DFT results

Crystal; Space group; System; Functional; Remark; Substitution energy [eV]
InGaAlAs3; Pm; Pb dopant on an Al site (site 1 of 2), 1 in 4; TPSS; doubtful: it includes the strain energy of another functional's geometry; 1.79
Li5NbO5; C2/m; Zn dopant on a Li site (site 2 of 3), 1 in 15; DFT-PBEsol; -; 3.19
InGaO3; Cm; Si dopant on an In site (6-fold site), 1 in 6; DFT (r2SCAN); doubtful: it includes the strain energy of another functional's geometry; -1.55
Zn3Si2GeN6; P31m; In dopant on a Si site, 1 in 6; DFT-PBE; -; 2.38